Calculations on the etch step (*O)3Si(OH) + H2O(g) → (*O)2Si(OH)2 + *OH (H2O breaking the Si-O back bond, with a neighbouring group of the surface as the proton's relay) on amorphous SiO2 with 4.1 OH per nm² (at the Si that starts bonded to O at 1.59, O at 1.62, O at 1.64 and O at 1.65 Å, whose 1.65 Å bond breaks, 1.45 nm² cell) with rev-vdW-DF2//r2SCAN+rVV10 (remark: not checked against measurements; one patch of a glass that a learned potential made; one site of one small amorphous model; the surface is metastable, as it has a lower form) yield an adsorption energy before reaction (negative if bound) of -0.66 eV, a reaction energy (from the separated reactants to the product) of -0.75 eV and a reaction energy (from the separated reactants to the product, at the best site found) of -1.23 eV.
Calculations on the reaction GeH3C4H9(g) → GeH2C4H9* + H* (dissociative adsorption) at two bonded surface atoms (bare Si and bare Si) on otherwise hydrogen-terminated Si(110) surface (1.25 nm² cell) with rev-vdW-DF2//r2SCAN+rVV10 (remark: not checked against measurements) yield an adsorption energy before reaction (negative if bound) of -0.65 eV and a reaction energy (from the separated reactants to the product, at the best site found) of -2.47 eV.
With ωB97M-V//r2SCAN+rVV10 with a CCSD(T) cluster correction, we obtain for the reaction Si2H6(g) + H* → Si2H5* + H2(g) (exchange with a surface group; the molecule's Si atom gives one of its own H atoms to the leaving group, and takes the surface's) at a surface Ge atom next to Ge on Si(001)-(2×1):H (2.36 nm² cell) (remark: not checked against measurements) an adsorption energy before reaction (negative if bound) of -0.50 eV, a reaction energy (from the separated reactants to the separated products) of -0.50 eV, a reaction energy (from the separated reactants to the adsorbed products, before desorption) of -0.57 eV and a desorption energy of the gaseous product of 0.07 eV.